Calculated properties

| formula | symmetry | theory | calculated band-gap energy (incl. SOC) [eV] | crystal density [g/cc] | formation energy ΔE_cp relative to the most competing phases [meV atom⁻¹] |
|---|---|---|---|---|---|
| SnGa8Zn15Ag8S32 | I-4, tetragonal | r2SCANh | 1.76 | 4.41 | 30 |